Simulation summary

r²SCAN run on interstitial H near the interface of Al2O3 on As-terminated In0.5Ga0.5As(001), 1.6 Å into the In0.5Ga0.5As from interface 2, the lower As-terminated (001) face of In0.5Ga0.5As against Al2O3, bonded to 1 As at charge +1, bonded to 1 As at charge -1 (remark: one site in one model; one charge is only metastable; the same calculation in HSE06 missed its lab check) finished: thermodynamic charge transition level ε(+1/0) referenced to the In0.5Ga0.5As valence band maximum = 0.39 eV